- YBiSbO4Br (I4/mmm), +1.5% biaxial strain in the (001) plane: HSE06@PBE calculated min. direct gap 2.467 eV
- InAl2N3 (P3m1, trigonal), -1.5% isotropic strain within the (0001) plane: GGA-PBEsol calculated min. direct gap 1.058 eV